DFT results

| Compound | Space group | Functional | Bulk modulus B [GPa] |
|---|---|---|---|
| Be1 Bi1 Na1 | No. 194 | PBEsol | 32 |